Computed values

| crystal | system | method | remark | BE(Pt 4f7/2) relative to the Fermi edge with single-line experimental calibration [eV] | E<sub>B</sub>(Pt 4f7/2) − E<sub>B</sub>(substrate Pt 4f7/2) [eV] | initial-state component of the Pt 4f7/2 binding energy shift with respect to the substrate line [eV] | final-state contribution to the Pt 4f7/2 core-level shift relative to the substrate peak [eV] |
|---|---|---|---|---|---|---|---|
| clean (111) surface of platinum | surface Pt atom (bonded to 11 Pt, and to Al of the adsorbate; 2.2 Å below the adsorbate-free surface's top heavy atom; one of 3 alike) beside the adsorbed product of the step AlMe2* → AlMe* + Me* (earlier: AlMe3 monomer dissociates at its bond to Me), coverage 0.94 × 10¹⁴ cm⁻² | r2SCAN ΔSCF on r2SCAN+rVV10 geometries | its lab check passed, but had no case like this; one Me had left the Al atom beforehand, which the equation doesn't show; the program warned about the relaxation's electronic state; the product may have lower forms | 71.12 | 0.06 | 0.02 | 0.04 |